1. columnar-ordered B-substituted wurtzite AlN (B on 16.7% of cation sites, filled columns parallel to the c axis), Al₄₀B₈N₄₈ supercell, zero stress, monodomain: DFT-LDA (remark: the same calculation in r2SCAN+rVV10 missed its lab check) piezoelectric constant d33 6.0 pm/V, piezoelectric constant d31 -2.4 pm/V, piezoelectric constant d15 -2.0 pm/V, piezoelectric constant d33,f of a clamped film (along c) 4.41 pm/V
2. wurtzite GaN with Zn on 8.33% of the cation sites and Ta on 4.17% of the cation sites, stress-free, one quasi-random Ga42Zn4Ta2N48 cell, single domain: r²SCAN (remark: the same calculation in r2SCAN+rVV10 missed its lab check) piezoelectric constant d33 2.9 pm/V, piezoelectric constant d31 -1.4 pm/V, piezoelectric constant d15 -2.9 pm/V, piezoelectric constant d33,f of a clamped film (along c) 2.16 pm/V
3. (Mg, Zr)-codoped w-AlN with Mg on 4.17% and Zr on 4.17% of cation sites, zero external stress, random alloy modelled by one Al₄₄Mg₂Zr₂N₄₈ SQS, no domain walls: r²SCAN (remark: the same calculation in r2SCAN+rVV10 missed its lab check) piezoelectric constant d33 6.6 pm/V, piezoelectric constant d31 -2.6 pm/V, piezoelectric constant d15 -2.7 pm/V, piezoelectric constant d33,f of a clamped film (along c) 4.89 pm/V
4. wurtzite Ga0.75Sc0.25N with In on 16.7% of the cation sites, stress-free, one quasi-random Ga28Sc12In8N48 cell, single domain: GGA-PBEsol (remark: the same calculation in r2SCAN+rVV10 missed its lab check) piezoelectric constant d33 10.1 pm/V, piezoelectric constant d31 -4.3 pm/V, piezoelectric constant d15 -4.2 pm/V, piezoelectric constant d33,f of a clamped film (along c) 6.08 pm/V
5. polar orthorhombic Hf₀.₅Zr₀.₅O₂ whose cation sites are 6.25% Al and 6.25% Ga, with 3.12% of the O sites vacant to compensate, fully relaxed, one Hf₁₄Zr₁₄Al₂Ga₂O₆₂ special quasirandom structure (SQS), single-domain, x_1 along the long axis and x_3 along P, with P referenced to fluorite: GGA-PBEsol (remark: not checked against measurements; the polar phase is strongly distorted) piezoelectric constant d33 -2.6 pm/V, piezoelectric constant d31 -2.4 pm/V, piezoelectric constant d32 -2.1 pm/V, piezoelectric constant d15 -2.9 pm/V, piezoelectric constant d24 12.2 pm/V, piezoelectric constant d33,f of a clamped film (along c) -4.02 pm/V
6. (Mg, Ta)-codoped w-GaN with Mg on 16.7% and Ta on 8.33% of cation sites, zero external stress, random alloy modelled by one Ga₃₆Mg₈Ta₄N₄₈ SQS, no domain walls: HSE (remark: the same calculation in r2SCAN+rVV10 missed its lab check) piezoelectric constant d33 4.5 pm/V, piezoelectric constant d31 -1.9 pm/V, piezoelectric constant d15 -2.9 pm/V, piezoelectric constant d33,f of a clamped film (along c) 3.26 pm/V
7. (Li, Ti)-codoped w-AlN with Li on 4.17% and Ti on 8.33% of cation sites, zero external stress, random alloy modelled by one Al₄₂Ti₄Li₂N₄₈ SQS, no domain walls: GGA-PBEsol (remark: the same calculation in r2SCAN+rVV10 missed its lab check) piezoelectric constant d33 8.4 pm/V, piezoelectric constant d31 -3.3 pm/V, piezoelectric constant d15 -2.9 pm/V, piezoelectric constant d33,f of a clamped film (along c) 5.86 pm/V
8. polar orthorhombic (Pca21) HfO₂ with Te on 12.5% of the cation sites, fully relaxed, one Hf₂₈Te₄O₆₄ special quasirandom structure (SQS), single-domain, x_1 along the long axis and x_3 along P, with P referenced to fluorite: r²SCAN (remark: not checked against measurements; functionals disagree widely) piezoelectric constant d33 -0.1 pm/V, piezoelectric constant d33,f of a clamped film (along c) -1.77 pm/V
9. (Sr, Ti)-codoped w-GaN with Sr on 8.33% and Ti on 8.33% of cation sites, zero external stress, random alloy modelled by one Ga₄₀Sr₄Ti₄N₄₈ SQS, no domain walls: r²SCAN (remark: the same calculation in r2SCAN+rVV10 missed its lab check) piezoelectric constant d33 3.6 pm/V, piezoelectric constant d31 -1.6 pm/V, piezoelectric constant d15 -3.7 pm/V, piezoelectric constant d33,f of a clamped film (along c) 2.57 pm/V
10. wurtzite-structure Al₀.₈₃Sc₀.₁₇N with 4.17% of its cation sites occupied by Gd, zero external stress, random alloy modelled by one Al₃₈Sc₈Gd₂N₄₈ SQS, no domain walls: DFT-LDA (remark: the same calculation in r2SCAN+rVV10 missed its lab check) piezoelectric constant d33 13.4 pm/V, piezoelectric constant d31 -5.3 pm/V, piezoelectric constant d15 -3.6 pm/V, piezoelectric constant d33,f of a clamped film (along c) 8.10 pm/V
11. columnar-ordered In-substituted wurtzite AlN (In on 8.33% of cation sites, filled columns parallel to the c axis), Al₄₄In₄N₄₈ supercell, zero stress, monodomain: r2SCAN+rVV10 (remark: this method missed its lab check) piezoelectric constant d33 5.0 pm/V, piezoelectric constant d31 -2.2 pm/V, piezoelectric constant d15 -3.0 pm/V, piezoelectric constant d33,f of a clamped film (along c) 3.82 pm/V
12. oxygen-deficient wurtzite Zn₀.₆₇Mg₀.₃₃O (2.08% of O sites vacant, no charge compensation), zero external stress, random alloy modelled by one Zn₃₂Mg₁₆O₄₇ SQS, no domain walls: r2SCAN+rVV10 (remark: this method missed its lab check) piezoelectric constant d33 14.7 pm/V, piezoelectric constant d31 -6.8 pm/V, piezoelectric constant d15 -10.4 pm/V, piezoelectric constant d33,f of a clamped film (along c) 7.33 pm/V